formula & symmetry & method & remark & formation energy from the elements [eV atom⁻¹] \\
\hline
Ga2Sc2PN3 & I4/mmm, no. 139 & WC & doubtful: it includes the strain energy of another functional's geometry & -0.9 \\